Computed values

amorphous InGaZnO4 of low density (5.24 g/cm³), In atom (bonded to 6 O; 3.98 Å from the defect) at an O vacancy (charge +2; the missing O was bonded to 1 Ga and 2 Zn; nearest metals Zn at 1.9 Å, Zn at 2.0 Å, Ga at 2.2 Å, Zn at 3.3 Å and Ga at 3.5 Å)
functional: r2SCAN meta-GGA
remark: not checked against measurements; a learned potential made the glass; without the cell's charged background, about 0.2 eV higher per unit of positive charge; with the core hole its sign may differ
In 1s binding energy shift without final-state effects, relative to the In average in the defect-free film: -0.19 eV
initial-state ΔBE(In 1s) vs. the same atom without the defect: 0.03 eV